DFT results

cubic MnAu (space group Pm3̄m, cubic) by PBEsol (remark: not the ground state) -> lattice constant a 3.155 angstrom [expt.: a = 3.255 Å (β, CsCl type)]
H2PbFe2As2O10 (space group C2/m), Pt substituting for Fe, 25% Pt by PBE (remark: not the ground state) -> lattice constant a 9.277 angstrom, unit cell dimension b 6.359 angstrom, c-axis length 7.725 angstrom, average bond length at the dopant site (6 nearest neighbors) 2.036 angstrom, per-atom volume change ΔV/V_0 1.212 %
trigonal PtSeTe (space group P3m1, trigonal) by r²SCAN+D3(BJ) -> lattice constant a 3.902 angstrom, c-axis length 5.117 angstrom
rhombohedral Al₂Se₃ (space group R3, rhombohedral), As_Se defect (site 2 of 4), 1 in 24 by r2SCAN -> lattice constant a 6.691 angstrom, c-axis length 19.35 angstrom, average bond length at the dopant site (4 nearest neighbors) 2.477 angstrom, per-atom volume change ΔV/V_0 0.020 %
monoclinic Li₂TeO₃ (space group C2/c, monoclinic) by PBE+D3(BJ) -> lattice constant a 5.024 angstrom, unit cell dimension b 9.552 angstrom, c-axis length 13.06 angstrom, mass per unit volume 4.036 g/cc, average nearest-neighbor distance 1.905 angstrom, β angle of the conventional unit cell 95.64 degrees
monoclinic ordered In₀.₄Ga₀.₆As (space group Cm, monoclinic), Cd_In defect (site 1 of 2), 1 in 6 by PBEsol -> lattice constant a 7.126 angstrom, unit cell dimension b 4.124 angstrom, c-axis length 17.04 angstrom, average bond length at the dopant site (4 nearest neighbors) 2.571 angstrom, per-atom volume change ΔV/V_0 -0.581 %
rhombohedral Sc₂O₃ (space group R3̄c, rhombohedral), Sn_Sc defect, 25% Sn by PBEsol -> lattice constant a 5.430 angstrom, average bond length at the dopant site (6 nearest neighbors) 2.252 angstrom, per-atom volume change ΔV/V_0 4.516 %
Cd2SSe (space group P3m1) by PBEsol -> lattice constant a 4.219 angstrom, c-axis length 6.887 angstrom